{"compound": "MoC", "system": "film with its surfaces parallel to the (11-20) planes, ~7 Å thick, outermost C replaced by Si", "method": "PBE", "mean NN distance [Å]": 2.251, "thickness t measured between outermost atomic centres [Å]": 7.024, "distance from a substituted site to the nearest host atom in the film [Å]": 2.598}
{"compound": "TiSnS4", "space_group": "Imma", "system": "(110) surface, 10.0 Å film", "method": "PBEsol", "mean NN distance [Å]": 2.375, "film thickness t from the outermost nuclear positions [Å]": 8.294, "min. internuclear distance [Å]": 2.274}
{"compound": "InGaSb2", "space_group": "P3m1", "system": "(11-20) surface, 6.8 Å film", "method": "PBE", "mean NN distance [Å]": 2.729, "film thickness t from the outermost nuclear positions [Å]": 5.185, "min. internuclear distance [Å]": 2.660}
{"compound": "orthorhombic LiFe₂ZnAs₂(110) surface", "space_group": "No. 51", "system": "film 7.7 angstroms in thickness", "method": "PBEsol", "remark": "doubtful", "mean NN distance [Å]": 2.363, "film thickness t from the outermost nuclear positions [Å]": 6.987, "min. internuclear distance [Å]": 2.208}
{"compound": "monoclinic Pb₅Se₄Te(110) surface", "space_group": "No. 12", "system": "film 8.2 angstroms in thickness", "method": "PBEsol", "mean NN distance [Å]": 2.837, "film thickness t from the outermost nuclear positions [Å]": 7.144, "min. internuclear distance [Å]": 2.737}
{"compound": "chalcopyrite ZnGeP₂(110) surface", "space_group": "No. 122", "system": "film 3.8 angstroms in thickness", "method": "PBEsol", "mean NN distance [Å]": 2.260, "film thickness t from the outermost nuclear positions [Å]": 2.696, "min. internuclear distance [Å]": 2.245}
{"compound": "monoclinic TiPdSi₂(010) surface", "space_group": "No. 11", "system": "film 5.3 angstroms in thickness", "method": "PBEsol", "mean NN distance [Å]": 2.426, "film thickness t from the outermost nuclear positions [Å]": 3.966, "min. internuclear distance [Å]": 2.366}
{"compound": "Ni3Sn", "space_group": "P63/mmc", "system": "(0001) surface, 4.3 Å film", "method": "PBE", "mean NN distance [Å]": 2.506, "film thickness t from the outermost nuclear positions [Å]": 2.641, "min. internuclear distance [Å]": 2.447}
{"compound": "LaAl₃", "system": "film with its surfaces parallel to the (0001) planes, ~9 Å thick, outermost Al replaced by In", "method": "PBEsol", "mean NN distance [Å]": 2.947, "thickness t measured between outermost atomic centres [Å]": 7.276, "distance from a substituted site to the nearest host atom in the film [Å]": 3.014}
{"compound": "Ga2AlBi3", "space_group": "I-4m2", "system": "(100) surface, 4.5 Å film", "method": "PBEsol", "mean NN distance [Å]": 2.709, "film thickness t from the outermost nuclear positions [Å]": 3.103, "min. internuclear distance [Å]": 2.702}
{"compound": "monoclinic SiO₂(010) surface", "space_group": "No. 9", "system": "film 8.8 angstroms in thickness", "method": "PBE", "mean NN distance [Å]": 1.581, "film thickness t from the outermost nuclear positions [Å]": 7.623, "min. internuclear distance [Å]": 1.535}
{"compound": "tetragonal TiSb₂(101) surface", "space_group": "No. 140", "system": "film 6.5 angstroms in thickness", "method": "PBEsol", "mean NN distance [Å]": 2.759, "film thickness t from the outermost nuclear positions [Å]": 5.102, "min. internuclear distance [Å]": 2.710}
{"compound": "MgCdS2", "space_group": "P3m1", "system": "(11-20) surface, 8.2 Å film", "method": "PBE", "mean NN distance [Å]": 2.436, "film thickness t from the outermost nuclear positions [Å]": 6.637, "min. internuclear distance [Å]": 2.385}
{"compound": "trigonal CdZnTe₂(11-20) surface", "space_group": "No. 156", "system": "film 8.8 angstroms in thickness", "method": "r²SCAN", "mean NN distance [Å]": 2.655, "film thickness t from the outermost nuclear positions [Å]": 7.420, "min. internuclear distance [Å]": 2.577}
{"compound": "monoclinic In₂O₃(001) surface", "space_group": "No. 12", "system": "film 6.6 angstroms in thickness", "method": "PBEsol", "mean NN distance [Å]": 2.149, "film thickness t from the outermost nuclear positions [Å]": 4.455, "min. internuclear distance [Å]": 2.101}
{"compound": "WMo", "space_group": "Imma", "system": "(010) surface, 4.4 Å film", "method": "PBEsol", "mean NN distance [Å]": 2.564, "film thickness t from the outermost nuclear positions [Å]": 2.061, "min. internuclear distance [Å]": 2.564}